First-principles data

According to DFT-r2SCAN, HgTi(AsO4)2 [C2/m] has a m*h,b of 1.6 m0, a hole effective mass along [101] of 1.9 m0 and an effective hole mass 9° away from the [10−1] direction of 5.6 m0.
According to r2SCAN+rVV10, BaAcAlS4 [P21/m] has a m*h,b of 0.26 m0, a hole mass 4° off the a-axis of 3.4 m0 and a hole effective mass at 4° from the normal to the ab plane of 12 m0.
At the r2SCAN+rVV10 level, Sr2Cu2ThSe5 [C2/m] shows a m*h,b of 0.80 m0, a hole mass 7° off the a-axis of 1.2 m0 and a hole effective mass at 7° from the normal to the ab plane of 3.0 m0.
At the DFT-r2SCAN level, Ag3RhF6 [C2/m] shows a hole mass 14° off the a-axis of 2.8 m0, a m*h,b of 7.3 m0 and a hole effective mass at 14° from the normal to the ab plane of 7.7 m0.
According to DFT-r2SCAN, LiYZnP2 [P3m1] has an in-plane (ab) hole effective mass of 0.27 m0 and a c-axis hole effective mass of 0.54 m0.
At the r2SCAN+rVV10 level, LaBiS3 [P21/c] shows a m*h,b of 0.81 m0, an effective hole mass 16° away from the [101] direction of 0.98 m0 and a hole effective mass along [10−1] of 1.6 m0.
According to r2SCAN+rVV10, Rb4GeTcS6 [P1] has an effective hole mass 2° away from the [1−10] direction of 15 m0.
At the r2SCAN+rVV10 level, Sr4GeAs4 [P4_2/nmc] shows an in-plane (ab) hole effective mass of 0.65 m0 and a c-axis hole effective mass of 2.5 m0.
According to r2SCAN+rVV10, SrIn2P2 [P63/mmc] has an in-plane (ab) hole effective mass of 0.61 m0 and a c-axis hole effective mass of 0.082 m0.
At the r2SCAN+rVV10 level, ammineite (Cu(NH3)2Cl2) shows a c-axis hole effective mass of 0.63 m0.
According to r2SCAN+rVV10, LiAgSr2Br6 [R3] has an in-plane (ab) hole effective mass of 4.9 m0 and a c-axis hole effective mass of 2.2 m0.
At the DFT-r2SCAN level, BaAl4As2O12 [I4/m] shows an in-plane (ab) hole effective mass of 2.3 m0 and a c-axis hole effective mass of 2.9 m0.
According to r2SCAN+rVV10, CePtCl6 [C2/m] has a hole effective mass perpendicular to the bc plane of 0.76 m0.
At the r2SCAN+U level, V4O7F5 [P1] shows a hole effective mass at 10° from the b axis of 17 m0.
At the r2SCAN+rVV10 level, C19H17Cl2PPd [P-1] shows an effective hole mass 2° away from the [110] direction of 25 m0.
According to DFT-r2SCAN, Rb2AgPu3O12 [R-3m] has an in-plane (ab) hole effective mass of 12 m0 and a c-axis hole effective mass of 20 m0.